Calculated properties

[r2SCAN] Mg2MnRh5B2 (space group P4/mbm): volume per atom = 12.8 Å³/atom
[r2SCAN] Li₆CaPb₂O₆ (space group R3̄): calculated density = 5.56 g cm⁻³, E_hull (compound itself excluded from the hull) = 116 meV atom⁻¹, E_coh per atom = 4.12 eV atom⁻¹
[r2SCAN] TlGa(BO₃)₂ (space group P312): magnetization M = 0.00 μB/atom
[r2SCAN] LiTlO₂ (space group I4₁/amd): strongest IR peak position = 420 1/cm, I_IR of the most intense line = 1072 km/mol per formula unit, total integrated infrared absorption intensity per unit volume = 62.99 km/mol per Å³, fraction of the total IR intensity in the strongest line = 36 %, ω_max(Γ) without LO-TO splitting = 455 1/cm
[HSE06] RbInP₂Se₆ (space group P312): calculated lowest direct bandgap = 2.34 eV, calculated density = 3.70 g cm⁻³
[r2SCAN] aluminum hydride (AlH₃) (space group Pm3̄m): static dielectric constant κ = 9.7
[r2SCAN+rVV10] lithium tetrasilicate (Li₂Si₄O₉) (space group R3): volume per atom = 13.8 Å³/atom
[r2SCAN+rVV10] potassium cyanate (KOCN) (space group Ima2): maximum thickness-mode coupling k_t² for longitudinal bulk acoustic waves = 1.0 %, largest d_33 over all crystal orientations = 3.8 pC/N, maximum longitudinal piezoelectric stress coefficient = 0.15 C m⁻², largest g_33 over all crystal orientations = 88.2 mV m/N, d_h = 2.0 pC/N, max. piezoelectric shear coefficient d_shear = 6.6 pC/N